{"formula": "zirconium tantalum carbide (ZrTa2C3)", "sg": "#164", "case": "(10-10) slab, 5.5 Å thin film", "xc": "optB88-vdW", "workfunction [eV]": 4.88}